Calculated properties

single Zn adatom at a close-packed step on the W(110) surface by DFT-PBEsol (remark: the same calculation in r2SCAN+rVV10 missed its lab check on barriers) -> hopping barrier on the upper terrace 0.303 eV, hopping barrier along the step's foot 0.352 eV, barrier for descending the step by a hop, from its upper edge 0.444 eV, Ehrlich-Schwoebel barrier by a hop (descent saddle less terrace saddle) 0.203 eV
rutile SnO2 (space group P42/mnm), In on Sn's site next to N on O's site, charge +3, spin 1/2, about C1 symmetry, nucleus: O with 1 N at 1.36 Å and 2 Sn at 2.24 Å, 1.36 Å from the atom with the most spin by r2SCAN on HSE06 geometries -> quadrupole coupling eQVzz/h of ¹⁷O -12.2 MHz, net spin on the atom (in its Voronoi cell) 0.089 electrons
pristine Mo(110) slab, band of the twist of NH2 bonded to Mo and N (mixed with the rock of NH2 bonded to Mo and N; one mode per cell) at the reacting site after the step N2H4 → NHNH2* + H* (N2H4 dissociates at a bond to H), 1.1 nm² surface cell by DFT-PBEsol (remark: such values missed their lab check in r2SCAN+rVV10; the product may have lower forms) -> harmonic wavenumber 1185 cm-1
amorphous indium-gallium oxide (1:1 In:Ga), O atom (bonded to 2 In and 1 Ga at 1.82 to 2.12 Å), defect-free quenched configuration #7 by DFT-r2SCAN (remark: such values missed their lab check; a learned potential made the glass) -> quadrupole coupling C_Q of ¹⁷O 4.79 MHz, field-gradient asymmetry η 0.26
BN (space group F-43m), (Si_B–O_N) defect complex, charge 0, Cs symmetry, atom: the defect's Si, with 1 O, 3 N and 1 B as neighbours by DFT-r2SCAN -> single-atom (Einstein) wavenumber (stiffest axis, with all other atoms held) 669 cm-1, single-atom (Einstein) wavenumber (middle axis, with all other atoms held) 646 cm-1, single-atom (Einstein) wavenumber (softest axis, with all other atoms held) 499 cm-1
amorphous indium-gallium oxide (1:2 In:Ga), Ga atom (bonded to 5 O; 3.34 Å from the defect) at interstitial H (charge -1; as a hydroxyl; nearest metals Ga at 2.4 Å, Ga at 2.5 Å, Ga at 2.7 Å, Ga at 2.8 Å and In at 3.2 Å) by DFT-r2SCAN (remark: not checked against measurements; a learned potential made the glass; it may ionize in a larger cell; metals trap two of the electrons, and in HSE06 such forms are almost never as stable as charge +1; without the cell's charged background, about 0.2 eV higher per unit of positive charge; with the core hole its sign may differ) -> initial-state Ga 1s binding-energy shift (relative to its element's mean in the defect-free film) 0.18 eV, initial-state Ga 1s binding-energy shift (relative to the same atom without the defect) -0.01 eV
amorphous 5:1:6 indium-gallium-zinc oxide, metal with a share of the trapped electrons at an O vacancy (charge 0) by LAK on r2SCAN geometries (remark: such values missed their lab check, which had only other elements; a learned potential made the glass; some sites may ionize in a larger cell; some sites include a lasting rearrangement of the glass) -> size of the quadrupole coupling C_Q of ¹¹⁵In (mean over 26 sites where that is In) 249 MHz, size of the quadrupole coupling C_Q of ¹¹⁵In (lowest of 26 sites where that is In) 89 MHz, size of the quadrupole coupling C_Q of ¹¹⁵In (highest of 26 sites where that is In) 394 MHz, scatter (1σ) of the size of the quadrupole coupling C_Q of ¹¹⁵In (over 26 sites where that is In) 78 MHz, size of the quadrupole coupling C_Q of ¹¹⁵In (mean over the 14 sites where it's bonded to 3 O) 272 MHz, size of the quadrupole coupling C_Q of ¹¹⁵In (mean over the 9 sites where it's bonded to 4 O) 227 MHz
PtAl (space group P213), free-standing 1.22 nm thick (100) film, 10 atomic layers, both faces Al/Pt-terminated and cut 0.92 Å above the next Al/Pt layer, with 4.2 Cl atoms/nm² adsorbed in an ordered layer on the top face, 300 K, current along the less conductive in-plane <100> axis by DFT-r2SCAN (remark: not checked against measurements) -> ballistic conductance per width (Fermi level shifted by -0.2 eV) 4.62 G₀/nm, ballistic conductance per width (Fermi level shifted by -0.1 eV) 3.43 G₀/nm, ballistic conductance per width (Fermi level shifted by +0.1 eV) 4.29 G₀/nm, ballistic conductance per width (Fermi level shifted by +0.2 eV) 4.43 G₀/nm
HCOOH* → HCOO* + H* on EtCp-precovered Ir(211) (1.6 EtCp/nm²), supercell area of 1.82 nm² by optB88-vdW//rev-vdW-DF2 (remark: the same calculation in rev-vdW-DF2 missed its lab check on clean surfaces' barriers) -> activation barrier from the adsorbed reactant 0.11 eV, reverse activation barrier from the separately adsorbed products 1.31 eV
strained H:Si(001)-2×1 (ε∥ = −3.0%), neutral S atom on Si's site, cell area 2.22 nm² by HSE06-D3(BJ)//r2SCAN+rVV10 (remark: r2SCAN+rVV10 missed its lab check; a carrier lies partly on the slab's underside; includes a rearrangement of the surface; its electronic state is in doubt; other bonds change too; the dopant has lost some of that site's bonds) -> segregation energy from the ninth atomic layer to the third atomic layer (between the dimer rows) (negative if favourable) -0.07 eV
gas-phase dissociative electron attachment e⁻ + TiCl3(Me-amd) → TiCl2(Me-amd) + Cl⁻, Me-amd: N,N'-dimethylacetamidinato by r2SCAN-D4//ωB97X-D3(BJ) (remark: not checked against measurements) -> thermochemical threshold energy at 0 K 0.13 eV
gaseous AlMe3(OMe2), name: (dimethyl ether)trimethylaluminium by binary-encounter-Bethe (BEB) theory on G0W0 levels//ωB97X-D3(BJ) (remark: not checked against measurements) -> electron energy at the peak of the ionization cross section 70 eV
alpha-Al2O3, (H_i–Si_Al) defect complex, total magnetic moment 1 μB for q = +1 and 0 μB for q = 0, metastable configuration at q = +1 by DD-r2SCAN (remark: one charge is never the lowest (negative U); such values missed their lab check) -> emission width at 0 K (electron capture at charge +1) 1.08 eV, emission width at 0 K (hole capture at charge 0) 0.91 eV
α-quartz SiO2, (Li_i–Al_Si) defect complex, charge -1, spin 1/2, about C1 symmetry, nucleus: O with 2 Si at 1.60 to 1.67 Å, 1.67 Å from the atom with the most spin by r2SCAN on HSE06 geometries (remark: this charge is never the stable one) -> quadrupole coupling eQVzz/h of ¹⁷O -4.68 MHz, net spin on the atom (in its Voronoi cell) 0.112 electrons
amorphous In-Zn oxide (In:Zn = 1:3), O atom (neighbours Zn at 1.96 Å (which has 4 O), Zn at 2.01 Å (4 O), Zn at 2.03 Å (4 O), In at 2.14 Å (5 O)), defect-free, quenched sample 7, 1 eV broadening, energy scale calibrated to ZnO's measured peak by r2SCAN with a full core hole (remark: not checked against measurements; a learned potential made the glass) -> peak cross-section of the O K-edge absorption (1st of 3 peaks) 1.24 Mb, peak cross-section of the O K-edge absorption (2nd of 3 peaks) 0.95 Mb, peak cross-section of the O K-edge absorption (3rd of 3 peaks) 0.48 Mb
a-HfO2 (6.7 OH/nm²), band of the Hf-Cl stretch of Cl bonded to Hf (mixed with the antisymmetric Hf-O stretch of OH bonded to two Hf; the higher in wavenumber of 2 such; one mode per cell) at the reacting site after the step O-HfCl3* + H2O → O-HfCl2(OH)* + HCl (earlier: HfCl4 binds at O-H and loses Cl as HCl), 1.2 nm² surface cell by rev-vdW-DF2 (remark: such values missed their lab check in r2SCAN+rVV10; one small patch, and a learned potential made the glass; the product may have lower forms; less sure, as it couples to atoms that were held) -> harmonic wavenumber 349 cm-1
polar orthorhombic (Pca21) Hf0.75Zr0.25O2 with Mg on 6.25% of the cation sites and compensating vacancies on 3.12% of the O sites, stress-free, one quasi-random Hf23Zr7Mg2O62 cell, single domain, axis 1 the long one and 3 along the polarization as counted from fluorite by DFT-HSE06 (remark: not checked against measurements) -> piezoelectric constant e33 -0.75 C/m², piezoelectric constant e31 -1.08 C/m², piezoelectric constant e32 -1.06 C/m², piezoelectric constant e15 -0.08 C/m², piezoelectric constant e24 0.55 C/m²
ordered Ga0.25Al0.75P (space group P-43m), Gd_Al, ordered phase of the alloy by DFT-HSE06 -> distance from the Gd atom to its nearest neighbour, P (charge 0) 2.67 Å, displacement of the Gd atom from the lattice site (charge 0) 0.03 Å
single Re atom adsorbed on Ni(111) by transition-state theory on r2SCAN+rVV10 with RPBE's prefactor (remark: this method missed its lab check on barriers; functionals disagree on its spin; only a scale, as the barrier is under 3 kT) -> rate per path of hopping in the easiest direction (100 °C) 1.1e+11 s⁻¹, rate per path of hopping in the easiest direction (250 °C) 2.5e+11 s⁻¹, rate per path of hopping in the easiest direction (400 °C) 3.9e+11 s⁻¹
amorphous gallium-zinc oxide (2:1 Ga:Zn), O atom (bonded to 2 Ga and 1 Zn; to 2 Ga without the defect; 3.54 Å from the defect) at an O vacancy (charge +2; the missing O was bonded to 2 Ga and 1 Zn; nearest metals Ga at 1.9 Å, Ga at 2.2 Å, Zn at 2.5 Å, Ga at 3.4 Å and Ga at 3.5 Å) by LAK on r2SCAN geometries (remark: such values missed their lab check; a learned potential made the glass) -> quadrupole coupling C_Q of ¹⁷O 5.27 MHz
TiSi2 (space group Fddd), free-standing 1.24 nm thick (010) film, with a the shortest axis and c the longest, 18 atomic layers, both faces Si-terminated and cut 0.72 Å above the next Ti layer, with 4.9 Cl atoms/nm² adsorbed in an ordered layer on the top face, 300 K, current along [10-1] by RPBE on rescaled r2SCAN geometries (remark: not checked against measurements) -> ballistic conductance per width 5.63 G₀/nm, ballistic conductance per cross-sectional area 0.350 ×10¹⁵ S/m², ratio to the bulk's ballistic conductance per area 0.608, ratio to the bulk's conductivity (at the same constant relaxation time) 0.393, ratio to the clean film's ballistic conductance (along the same crystal direction) 0.767
clean rutile TiO2(110) slab, ordered monolayer of the sulfonic acid C10H5F17O3S (R-SO3H → RSO3* + H*, R = 1H,1H,2H,2H-perfluorodecyl, H* on a surface anion), molecules packed at 3.49 per nm², 2 to a cell by rev-vdW-DF2 (remark: this kind of calculation missed its lab check; sensitive to the slab's thickness) -> monolayer thickness (from the uncoated surface's top atom to the molecules', not counting H) 14.9 Å
C diffusion along the coincidence interface of Ru(0001) with β-Si3N4(0001), 25:3 supercell match, relative rotation 30°, with the strain (2.6% and 2.6%) applied to Si3N4 by DFT-r2SCAN (remark: this method missed its lab check; an idealized interface) -> activation energy including any defect formation (along [2-1-10]) 1.51 eV, activation energy including any defect formation (along [01-10]) 1.51 eV, activation energy in the easiest direction minus the bulk's 0.05 eV, activation energy in the easiest direction minus the bulk's, plus the segregation energy -1.21 eV
3C-SiC, (C_Si–B_Si) defect complex, 3C polytype, charge state 0, point group Cs by DFT-r2SCAN -> bond length C-C (the shortest at the defect) 1.578 Å, mean distance from B to 3 C neighbours (for the defect's B) 1.649 Å, net spin moment 1 μB
H-terminated Ge(001)-(2×1) except at the reaction site, reaction Si2H5* + H* → SiH2* + SiH4(g) (elimination from an adsorbed fragment; the group's SiH3 leaves with the other site's H, and its Si atom bonds to that site) at neighbouring atoms of two dimers in one row (Ge-Si2H5 and Ge-H), 2.56 nm² supercell by HSE06-D3(BJ)//r2SCAN+rVV10 with a ωB97M-V cluster correction (remark: not checked against measurements) -> reaction energy (to the separated products) 1.14 eV, reaction energy (to the adsorbed products, before desorption) 0.89 eV, desorption energy of the gaseous product 0.25 eV
atomic Cl on the Al-terminated γ-TiAl(110) surface, indices of the four-atom cell, 1.5 Cl atoms/nm², most stable site by RPBE on rescaled rev-vdW-DF2 geometries (remark: the same calculation in rev-vdW-DF2 missed its lab check on pure metals) -> adsorption energy (Cl taken from gaseous HCl minus ½ H2, negative if exothermic) -1.05 eV
rearranged form of fluorinated β-Ga2O3(010), with terminal F and bridging F, 1.37 nm² supercell by HSE06//r2SCAN+rVV10 -> highest occupied level of the slab's upper half (relative to vacuum) -9.92 eV, lowest unoccupied level of the slab's upper half (relative to vacuum) -5.34 eV
a parallel bilayer of GaS sliding from AbbA BccB to AbbA CaaC stacking, under a vertical pressure of 1 GPa, sites lettered from the bottom, anions in capitals by r2SCAN+rVV10 (remark: not checked against measurements; the shear stress is rough) -> peak interlayer shear stress 456 MPa
As vacancy near the heterointerface of Al0.25Ga0.75As grown pseudomorphically on GaAs(001), d = 6.4 Å from interface 1 into GaAs, NN: 4 Ga by DFT-HSE06 (remark: one site in one model; a metastable level; this method missed its lab check) -> vertical level above valence band of GaAs (charge +3 to +2) 0.42 eV, relaxation energy after the vertical transition (charge +3 to +2) 0.33 eV, mass-weighted displacement ΔQ between the charge states (+3/+2) 5.2 amu^½ Å
amorphous indium-gallium oxide (1:5 In:Ga), In atom (bonded to 6 O; 3.90 Å from the defect) at an O vacancy (charge 0; the missing O was bonded to 3 Ga; nearest metals Ga at 1.9 Å, Ga at 2.2 Å, Ga at 2.4 Å, Ga at 2.6 Å and Ga at 3.9 Å) by DFT-r2SCAN (remark: not checked against measurements; a learned potential made the glass; with the core hole its sign may differ) -> initial-state In 1s binding-energy shift (relative to its element's mean in the defect-free film) -0.02 eV, initial-state In 1s binding-energy shift (relative to the same atom without the defect) 0.17 eV
RuSi (space group Pm-3m), scandium diffusion by exchange with a vacancy, substitutional on the Ru site, paired with V_Ru by PBEsol on r2SCAN geometries (remark: not checked against measurements; may not be converged with the cell's size) -> solute-vacancy binding energy (positive if they attract) 0.38 eV
single Mg adatom at a close-packed step on the Rh(100) surface by DFT-PBEsol (remark: the same calculation in r2SCAN+rVV10 missed its lab check on metal adatoms) -> adsorption energy at the step's foot, from the free atom (negative if bound) -3.615 eV